1. Ga3Pd5La2 (Ibam): r2SCAN meta-GGA CIELAB lightness 77, a* (CIELAB colour) 3, CIE 1976 b* coordinate 2, chroma in the CIE L*a*b* colour space 3
2. SnAu2La (Fm-3m): r2SCAN meta-GGA CIELAB lightness 82, a* (CIELAB colour) 1, CIE 1976 b* coordinate 23, chroma in the CIE L*a*b* colour space 23
3. AuRh2Y2 (P4/mbm): r2SCAN meta-GGA CIELAB lightness 80, a* (CIELAB colour) 1, CIE 1976 b* coordinate 2, chroma in the CIE L*a*b* colour space 2
4. Zr2KSe6 (Immm): r2SCAN+rVV10 CIELAB lightness 66, a* (CIELAB colour) 1, CIE 1976 b* coordinate 13, chroma in the CIE L*a*b* colour space 13
5. Zr6InBi (Amm2): r2SCAN meta-GGA CIELAB lightness 78, a* (CIELAB colour) -1, CIE 1976 b* coordinate 3, chroma in the CIE L*a*b* colour space 3
6. Al2GaZnYb (I4mm): r2SCAN meta-GGA CIELAB lightness 79, a* (CIELAB colour) -2, CIE 1976 b* coordinate -4, chroma in the CIE L*a*b* colour space 5
7. GaNi2Y4Ge4 (C2/m): r2SCAN meta-GGA CIELAB lightness 77, a* (CIELAB colour) -1, CIE 1976 b* coordinate 4, chroma in the CIE L*a*b* colour space 4
8. In5Au2Zr4 (P2/m): r2SCAN meta-GGA CIELAB lightness 77, a* (CIELAB colour) 1, CIE 1976 b* coordinate 1, chroma in the CIE L*a*b* colour space 2
9. Sn4IrRh3Ca2 (P-4m2): r2SCAN meta-GGA CIELAB lightness 79, a* (CIELAB colour) 2, CIE 1976 b* coordinate 8, chroma in the CIE L*a*b* colour space 8
10. Cu3BaTe3 (P6_3/m): r2SCAN+rVV10 CIELAB lightness 56, a* (CIELAB colour) -4, CIE 1976 b* coordinate -10, chroma in the CIE L*a*b* colour space 11
11. Au4YSi2 (Cmmm): r2SCAN meta-GGA CIELAB lightness 78, a* (CIELAB colour) 0.00, CIE 1976 b* coordinate 3, chroma in the CIE L*a*b* colour space 3
12. Ba2Ag7Zn (P-4m2): r2SCAN meta-GGA CIELAB lightness 87, a* (CIELAB colour) -2, CIE 1976 b* coordinate 2, chroma in the CIE L*a*b* colour space 3
13. Ta5B6 (Cmmm): r2SCAN meta-GGA CIELAB lightness 78, a* (CIELAB colour) 1, CIE 1976 b* coordinate 6, chroma in the CIE L*a*b* colour space 6
14. SrNiSn3 (Cmmm): r2SCAN meta-GGA CIELAB lightness 76, a* (CIELAB colour) -1, CIE 1976 b* coordinate 1, chroma in the CIE L*a*b* colour space 2
15. InTi4MgC2 (P-6m2): r2SCAN meta-GGA CIELAB lightness 75, a* (CIELAB colour) -4, CIE 1976 b* coordinate 8, chroma in the CIE L*a*b* colour space 9
16. AgPd2Sr2 (Immm): r2SCAN meta-GGA CIELAB lightness 72, a* (CIELAB colour) 0.00, CIE 1976 b* coordinate 1, chroma in the CIE L*a*b* colour space 1